crystal, symmetry, case, method, remark, result
amorphous HfO2 with 6.7 OH per nm², -, "surface O atom (bonded to 2 H and Hf; donating an H bond to Cl, donating an H bond to O; 0.1 Å below the adsorbate-free surface's top heavy atom) beside reacted Si2Cl6 (split into Cl5Si2 (on O) and Cl (with no bond to the surface)), coverage 0.84 per nm²", HSE06 ΔSCF on r²SCAN+rVV10 geometries, "its lab check passed, but had no case like this; one small patch, and a learned potential made the glass; other products may be lower", binding energy E_b of the oxygen 1s level with respect to the vacuum level of the surface without adsorbates (calibrated to one measured line) 537.80 eV; O 1s relative binding energy (substrate line set to zero) 3.45 eV
gaseous CdO, -, name: cadmium monoxide, ωB97M-V//ωB97X-D3(BJ), "not checked against measurements; spin-contaminated; not a one-electron transition, so may not be a spectrum's first strong band; the neutral has a lower form", electron affinity at the fixed neutral geometry 2.03 eV
amorphous indium gallium zinc oxide with an atomic ratio of In:Ga:Zn = 3:1:1, -, "O atom (bonded to 3 In at 2.04 to 2.16 Å), defect-free, quenched sample 3", LAK on r²SCAN geometries, such values missed their lab check; a learned potential made the glass, ¹⁷O quadrupolar coupling constant C_Q 2.72 MHz
SiCl₂F adsorbed on the Si-terminated NiSi₂(111) surface, -, -, rev-vdW-DF2, -, net adsorbate charge (Bader partitioning of the electron density) -0.26 e; change in work function due to adsorption of one adsorbate per 1.15 nm² 0.36 eV; top harmonic vibrational frequency of the adsorbed species 843 1/cm
2H-WSe₂, #194, interstitial cobalt, HSE06, a lower state may be missing; this method missed its lab check, highest stable defect charge state 1 e; minimum stable charge state 0.00 e
gas-phase dissociative ionization e⁻ + Ge(OMe) → Ge⁺ + OCH3 + 2 e⁻, -, -, ωB97M-V//ωB97X-D3(BJ), not checked against measurements, 0 K thermochemical limit for the reaction 11.28 eV
zircon-type HfSiO₄, -, "pair made of a nitrogen atom occupying an oxygen lattice site and an oxygen-site vacancy, charge +1", r2SCAN, -, "q_Bader(Si) for one atom 1.7 Å from the defect center 3.10 e; q_Bader(Hf) for one atom 1.9 Å from the defect center 2.69 e; O Bader charge (mean of 4 atoms, 2.5 Å from defect centre) -1.48 e; q_Bader(O) for one atom 2.9 Å from the defect center -1.50 e; q_Bader(O) for one atom 3.2 Å from the defect center -1.46 e; q_Bader(Hf) for one atom 3.3 Å from the defect center 2.68 e"
scandium replacing one aluminum atom 4.9 Å beneath the Al₃Sc(111) surface terminated by aluminum and scandium, -, -, BEEF-vdW on rescaled rev-vdW-DF2 geometries, the same calculation in rev-vdW-DF2 missed its lab check on pure metals, "E_sub (Sc replacing Al, solid Sc and Al as references) 0.78 eV"
amorphous SrTiO3, -, "reaction Sr-O + H2O → Sr-OH + H-O of one molecule with one Sr-O bond, at one 2.65 Å bond picked as typical, with the attacked Sr bonded to 7 O, and the leaving O to 1 Ti and 3 Sr at angles of 101°, 116° and 125° to the bond", r²SCAN on r²SCAN+rVV10 geometries, "barely checked against measurements; a learned potential made the glass; other bonds change too; probably about 0.2 eV too low, to judge by coupled cluster on molecules; the search is unsure in glasses with a metal; a higher saddle may lie on the way", transition state energy E_TS (referenced to the free gas and pristine glass) 0.31 eV
cubic BP, -, "molybdenum atom occupying a boron lattice site, charge +1, 2 unpaired electrons, no free-carrier scattering, 1e20 defects/cm³, 300 K, relaxation-time approximation", r²SCAN + T-matrix and Boltzmann transport, this method missed its lab check on dopants that give free carriers; leaves out scattering by the defect's spin or reorientation, ν at 50% cumulative κ_L 5.2 THz; phonon MFP Λ at κ_cum/κ_L = 50% 96 nm
gaseous SeHF, -, name: fluorohydridoselenium, PBE0-D3(BJ)//ωB97X-D3(BJ), this method's mean absolute error is over its lab check's limit, adiabatic electron affinity 1.20 eV
an isolated pair of neutral Ge atoms, -, "lowest electronic state found, spin-unrestricted", scalar-relativistic ωB97M-V, unlike r2SCAN's, N↑ − N↓ at 0.5 Å separation 0.00
water attack on SiH(GeH₃)F–H (molecular model of SiGe) with Si–H bond scission in the aqueous phase, -, "3 further explicit waters, in pure water, associative path", ωB97M-V/SMD//B3LYP-D4, this method missed its lab check, "electronic energy of the entrance-channel complex relative to the separated-reactant asymptote -25.7 kJ mol⁻¹; E_elec rel. to isolated reactants (TS1, Si-O formation, 2 × H transfer) 18.7 kJ mol⁻¹; E_elec rel. to isolated reactants (INT, adduct) 18.5 kJ mol⁻¹; electronic energy of TS2 (Si–H bond cleavage and H transfer) relative to separated reactants 41.5 kJ mol⁻¹; electronic energy of the post-reactive complex measured from the reactants at infinite separation -88.0 kJ mol⁻¹"
Si(111) covered with hydrogen except at the reacting site, -, "band of the bend of SiH bonded to three Si (2 modes per cell) at the reacting site after the step PH3(g) → PH2* + H* (at two neighbouring top atoms (bare Si and bare Si)), 1.2 nm² cell", rev-vdW-DF2, not checked against measurements; the product may have lower forms, absolute IR intensity A per cell (E-field perpendicular to the surface) 0.0 km/mol
gas-phase reaction SnHEt3 → SnEt3 + H, -, -, a collision-limit estimate on ωB97M(2)//PBE0-D3(BJ), not checked against measurements, log10 of the upper-bound first-order rate constant (s⁻¹) in the high-pressure limit at 200 °C -18.8; log10 of the upper-bound first-order rate constant (s⁻¹) in the high-pressure limit at 300 °C -12.7; log10 of the upper-bound first-order rate constant (s⁻¹) in the high-pressure limit at 400 °C -8.4
Ni-site Cl at the [11̄0] symmetric tilt Σ3 (111) grain boundary in CsCl-type NiAl, -, "most stable site, one solute atom per 0.57 nm²", r2SCAN, -, solute-to-nearest-Ni distance for the Cl solute 2.09 Å; solute-to-nearest-Al distance for the Cl solute 2.35 Å; Bader partial charge of the Cl impurity atom -1.05 e; chlorine solute atomic volume from Voronoi analysis 15.0 Å³
bare C54-TiSi2(001), -, "O atom (bonded to C, and to Ti of the surface) of intact adsorbed acetylacetone (enol), coverage 0.64 per nm²", RPBE ΔSCF on r²SCAN+rVV10 geometries, "its lab check passed, but had no case like this; the thin slab distorts; the surface is metastable, as it has a lower form", "O 1s binding energy (referenced to the Fermi level, calibrated to one measured line) 531.38 eV"
the gas-phase dissociation BCl3(PH3) → BCl3 + PH3, -, -, PBE0-D3(BJ)//ωB97X-D3(BJ), not checked against measurements, bond dissociation energy at 0 K 0.34 eV
low-density amorphous InGaZnO₄ (5.53 g/cm³), -, "Ga atom (bonded to 4 O; 3.93 Å from the defect) at an O vacancy holding one H (charge -1; as H on metal; the missing O was bonded to 2 In and 1 Zn; nearest metals Zn at 1.7 Å, In at 1.7 Å, In at 2.3 Å, Zn at 3.2 Å and In at 3.3 Å)", HSE06 on r²SCAN geometries, "such values missed their lab check; a learned potential made the glass; metals trap two of the electrons, and in HSE06 such forms are almost never as stable as charge +1", ⁷¹Ga quadrupolar coupling constant C_Q 15.7 MHz
electron-induced dipolar dissociation of gaseous RuBr₂(CO)₂ into Br⁻ and RuBr(CO)₂⁺, -, -, CCSD(T)//ωB97X-D3(BJ), not checked against measurements, 0 K thermochemical limit for the reaction 7.84 eV
random zinc-blende CdTe0.5Se0.5 alloy, -, -, r2SCAN, -, mean Bader charge on cadmium atoms 0.72 e; mean Bader charge on selenium atoms -0.82 e; mean Bader charge on tellurium atoms -0.62 e
a parallel bilayer of WS2 sliding from AbA BcB to AbA CaC stacking, -, "at -4% biaxial strain, sites lettered from the bottom, anions in capitals", LDA, not checked against measurements; the LDA lacks long-range dispersion, energy per unit area required to separate the layers 11.77 meV/Å^2
fifth intermediate in the aqueous cleavage of the Si-N bond of Si(NHSiH3)2F-NHSiH3 (a cluster model of silicon nitride) by water (helped by NH4⁺), -, "3 further explicit waters, etchant at 1 mol/L, associative path; at this point: adduct", B3LYP-D4/C-PCM, -, d(Si–N) for the bond to the leaving group 1.981 Å; length of the new Si-O bond 1.689 Å; angle θ between the newly formed bond and the bond to the leaving group (LG) 86 °
gas-phase reaction BH2(iPr) → BH3 + propene, -, -, transition-state theory on ωB97M-V//PBE0-D3(BJ), not checked against measurements; the saddle lies below the separated products, decadic logarithm of k∞ in s⁻¹ at a temperature of 200 °C 3.7; decadic logarithm of k∞ in s⁻¹ at a temperature of 300 °C 5.9; decadic logarithm of k∞ in s⁻¹ at a temperature of 400 °C 7.0